Task: estimate the r2SCAN+rVV10 result for a (013)-oriented Sc2Te3 surface (Fddd, orthorhombic).
Answer: γ_surf 0.51 J/m^2

Task: estimate the r2SCAN meta-GGA result for a (100)-oriented wurtzite-derived ZnSiN2 surface.
Answer: γ_surf 2.14 J/m^2

Task: estimate the r2SCAN meta-GGA result for a (100)-oriented InAg5Ca12 surface (Immm, orthorhombic).
Answer: γ_surf 0.59 J/m^2

Q: What does r2SCAN meta-GGA give for a (111)-oriented Dy3Sb5O12 surface (I-43m, cubic) (remark: may be polar)?
A: The γ_surf is 0.91 J/m^2.

Q: What does r2SCAN meta-GGA give for the (011) surface of NaTbP2S6 (P-1)?
A: The γ_surf is 0.14 J/m^2.

Q: What does r2SCAN meta-GGA give for a (101)-oriented Ga2Nb3 surface (P4/mbm, tetragonal)?
A: The γ_surf is 2.54 J/m^2.

Q: What does r2SCAN meta-GGA give for a (101)-oriented Pr5Si4 surface (P41212, tetragonal)?
A: The γ_surf is 1.04 J/m^2.

Task: estimate the r2SCAN meta-GGA result for a (20-1)-oriented Pd16B3 surface (C2/c, monoclinic).
Answer: γ_surf 1.71 J/m^2

Q: What does r2SCAN+rVV10 give for a (10-14)-oriented ScKS2 surface (R-3m, rhombohedral)?
A: The γ_surf is 0.50 J/m^2.

Task: estimate the r2SCAN meta-GGA result for a (010)-oriented ordered Ba0.25Sr0.75HfO3 surface (Pm, monoclinic).
Answer: γ_surf 1.23 J/m^2

Q: What does r2SCAN meta-GGA give for a (111)-oriented Al24WTi7 surface (P4/mmm, tetragonal)?
A: The γ_surf is 1.65 J/m^2.

Q: What does r2SCAN+rVV10 give for a (110)-oriented AlMnCl6 surface (C2, monoclinic)?
A: The γ_surf is 0.23 J/m^2.

Task: estimate the r2SCAN meta-GGA result for a (112)-oriented Mo2Si surface (I4/mcm, tetragonal).
Answer: γ_surf 2.48 J/m^2

Task: estimate the r2SCAN+rVV10 result for a (010)-oriented AgYBaSe3 surface (Cmcm, orthorhombic).
Answer: γ_surf 0.71 J/m^2

Task: estimate the r2SCAN meta-GGA result for the (110) surface of TaON (C2/m).
Answer: γ_surf 1.00 J/m^2

Task: estimate the r2SCAN meta-GGA result for a (211)-oriented Ir4Na3Ge4 surface (I-43m, cubic).
Answer: γ_surf 1.18 J/m^2

Q: What does r2SCAN meta-GGA give for a (110)-oriented Ga2Mn2Ge surface (C2/m, monoclinic)?
A: The γ_surf is 1.04 J/m^2.

Task: estimate the r2SCAN meta-GGA result for the (110) surface of Zn2SnS4 (I-4).
Answer: γ_surf 0.76 J/m^2

Task: estimate the r2SCAN meta-GGA result for a (10-2)-oriented ThTe2O6 surface (P21/c, monoclinic).
Answer: γ_surf 0.56 J/m^2

Q: What does r2SCAN+rVV10 give for the (112) surface of B2CS (I-42d)?
A: The γ_surf is 2.08 J/m^2.

Q: What does r2SCAN+rVV10 give for a (100)-oriented Ca3SbBr3 surface (Pm-3m, cubic)?
A: The γ_surf is 0.39 J/m^2.

Q: What does r2SCAN+D4 give for a (0001)-oriented tetradymite-type Hf2PTe2 surface (R-3m, rhombohedral)?
A: The γ_surf is 0.13 J/m^2.

Q: What does RPBE give for a (10-14)-oriented BiSnZnAs surface (R3m, rhombohedral)?
A: The γ_surf is 0.20 J/m^2.

Task: estimate the r2SCAN meta-GGA result for a (021)-oriented AlCl3 surface (Cmcm, orthorhombic).
Answer: γ_surf 0.05 J/m^2